Formula	Symmetry	Case	Theory	Remark	Result
Cd4SeTe3	R3m	In substituting for Cd (site 1 of 4), 25% In	PBE+D3(BJ)	-	computed gap between filled and empty levels 0.000 eV
orthorhombic ordered Sc$_{0.25}$Ga$_{0.25}$Al$_{0.5}$N	Pmm2	cadmium on the aluminum site (Cd$_\text{Al}$) (site 3 of 4), 25% Cd-doped	PBE0	-	computed gap between filled and empty levels 0.000 eV
trigonal ordered In$_{0.25}$Al$_{0.75}$N	P3m1	carbon on the nitrogen site (C$_\text{N}$) (site 3 of 8), 12.5% C-doped	GGA-PBE	-	computed gap between filled and empty levels 0.000 eV
trigonal Hg$_6$SSe$_2$Te$_3$	P3m1	-	LAK	-	computed gap between filled and empty levels 0.000 eV
orthorhombic barium lead zirconium oxide (BaPbZr$_2$O$_6$)	Amm2	neutral oxygen vacancy (V$_\text{O}$) (3-fold site), supercell of 30 atoms	GGA-PBEsol	doubtful	computed gap between filled and empty levels 0.741 eV
monoclinic ordered Sc$_{0.75}$Al$_{0.25}$N	C2/m	titanium on the scandium site (Ti$_\text{Sc}$) (site 1 of 2), 8.33% Ti-doped	GGA-PBE	-	computed gap between filled and empty levels 0.000 eV
SC16 GaAs	Pa$\bar{3}$	neutral arsenic vacancy (V$_\text{As}$), supercell of 32 atoms	rSCAN	-	computed gap between filled and empty levels 0.000 eV
HfSeTe	-	iodine on the tellurium site (I$_\text{Te}$) in a sheet, 25% I-doped	SCAN	-	computed gap between filled and empty levels 0.000 eV
Pb5S3SeTe	R3m	Bi substituting for Pb (site 1 of 5), 1 in 20	GGA-PBEsol	-	computed gap between filled and empty levels 0.000 eV
In2SbAs	P-4m2	Zn substituting for In, 6.25% Zn	GGA-PBEsol	-	computed gap between filled and empty levels 0.000 eV
MgO	Fm-3m	neutral F interstitial, 54-atom cell	PBEsol0	-	computed gap between filled and empty levels 4.427 eV; net spin moment of the cell 1 μB; largest spin moment on one atom 0.661 μB
orthorhombic ordered CuIn$_{0.5}$Ga$_{0.5}$O$_2$	Pmma	mercury on the gallium site (Hg$_\text{Ga}$), 1 in every 4 substituted	r2SCAN0	-	computed gap between filled and empty levels 0.000 eV; net spin moment of the cell 1 μB; largest spin moment on one atom 0.205 μB
trigonal ordered MoS$_{0.5}$SeTe$_{0.5}$	P3m1	neutral molybdenum vacancy (V$_\text{Mo}$) (next to 3 Se and 3 Te), (0001)-oriented, in-plane biaxial strain of +1.6%, supercell size 24 atoms	r2SCAN+rVV10	doubtful: the moment doesn't fit the electron count, so bands are partly filled on this k-mesh	computed gap between filled and empty levels 0.000 eV
tetragonal tungsten oxide (WO$_3$)	P$\bar{4}$2$_1$m	neutral oxygen self-interstitial (O$_\text{i}$), supercell of 32 atoms	HSE06@PBE	-	computed gap between filled and empty levels 2.397 eV; net spin moment of the cell 2 μB; largest spin moment on one atom 1.047 μB
monoclinic ordered GeS$_{0.5}$Se$_{0.5}$	P2$_1$/m	antimony on the selenium site (Sb$_\text{Se}$), 25% Sb-doped	r²SCAN	-	computed gap between filled and empty levels 0.000 eV
rhombohedral Ge$_3$Si$_{11}$	R3m	gallium on the silicon site (Ga$_\text{Si}$) (site 1 of 11), 1 in every 33 substituted	GFN1-xTB (tight binding)	-	computed gap between filled and empty levels 0.000 eV
YSc2Al2N5	R3m	C substituting for N (site 2 of 5), 6.67% C	LDA	-	computed gap between filled and empty levels 0.000 eV
InGa5P5Sb	P3m1	neutral P-on-Ga antisite (site 4 of 5), 36-atom cell	MS2	-	computed gap between filled and empty levels 0.000 eV
rhombohedral ordered In$_{0.25}$Ga$_{0.75}$As	R3m	neutral interstitial fluorine (F$_\text{i}$), supercell of 32 atoms	LDA	-	computed gap between filled and empty levels 0.000 eV
Sn2GeSeTe2	P3m1	Tl substituting for Sn (3-fold site), 1 in 8	WC	-	computed gap between filled and empty levels 0.000 eV
tetragonal scandium indium gallium nitride (Sc$_2$In$_3$GaN$_6$)	P4mm	yttrium on the scandium site (Y$_\text{Sc}$) (site 1 of 2), 1 in every 8 substituted	GGA-PBE	-	computed gap between filled and empty levels 0.000 eV
tellurantimony (Sb$_2$Te$_3$)	-	+3% biaxial strain in the (0001) plane	r2SCAN+D4	-	computed gap between filled and empty levels 0.144 eV
trigonal ordered MoSSe$_{0.5}$Te$_{0.5}$	P3m1	bismuth on the selenium site (Bi$_\text{Se}$) (site 1 of 2), 1 in every 6 substituted	HSE	doubtful: the moment doesn't fit the electron count, so bands are partly filled on this k-mesh	computed gap between filled and empty levels 0.000 eV; net spin moment of the cell 0.503 μB; largest spin moment on one atom 0.037 μB
monoclinic ordered CuInS$_{1.5}$Se$_{0.5}$	C2	mercury on the indium site (Hg$_\text{In}$), 25% Hg-doped	GGA-PBEsol	-	computed gap between filled and empty levels 0.000 eV